{"compound": "BaZn2(AsO4)2", "space_group": "P21/c", "system": "Cr on Zn's site, site 4e at 0.08 0.69 0.06", "method": "r2SCAN with HSE06 band edges", "remark": "further charges may be stable", "number of unpaired electrons (q = +3)": 1, "number of unpaired electrons (q = +2)": 2, "number of unpaired electrons (q = +1)": 3, "number of unpaired electrons (q = 0)": 4, "number of unpaired electrons (q = -1)": 1, "number of unpaired electrons (q = -2)": 2}
{"compound": "Sr₂BN₂Cl", "space_group": "Pnma", "system": "one boron and one strontium atom with their lattice sites swapped, charge: 0", "method": "r2SCAN meta-GGA", "remark": "ends as another defect, in which an exchanged atom lies far from the site that it was given", "antisite pair formation energy (nearby sites) [eV]": 5.29}
{"compound": "sillimanite (Al₂SiO₅)", "system": "Vac_Al, position 4a, x/a = 0, y/b = 0, z/c = 0", "method": "r2SCAN with HSE06 band edges", "(−2/−3) level relative to the valence band maximum [eV]": 4.05, "(−2/−3) level's depth below the conduction band minimum [eV]": 3.02}
{"compound": "BaMg₃(CO₃)₄", "space_group": "R32", "system": "small hole polaron", "method": "r2SCAN meta-GGA", "self-trapping energy [eV]": 1.21, "energy level above the valence band maximum [eV]": 2.68, "strain energy of the distorted lattice [eV]": 1.47}
{"compound": "HfZrO₄", "space_group": "Pc", "system": "F_O–Y_Zr center, ordered arrangement of the alloy atoms", "method": "HSE06 hybrid DFT", "magnetic moment (q = +1) [μB]": 1, "magnetic moment (q = 0) [μB]": 0, "magnetic moment (q = -2) [μB]": 0}
{"compound": "Ba₃Sr₄(BO₃)₃F₅", "space_group": "P6₃mc", "method": "r2SCAN meta-GGA", "formation energy from the elements [eV/atom]": -3.43}
{"compound": "β-Al₂TiO₅", "system": "Hᵢ", "method": "r2SCAN with HSE06 band edges", "PL band width W(300 K) for hole capture by the 0 state [eV]": 0.61}
{"compound": "ZnInGaO₄", "space_group": "R3m", "system": "Na_In", "method": "r2SCAN with HSE06 band edges", "remark": "further charges may be stable", "(−1/−2) level relative to the valence band maximum [eV]": 1.11, "(−1/−2) level's depth below the conduction band minimum [eV]": 1.90}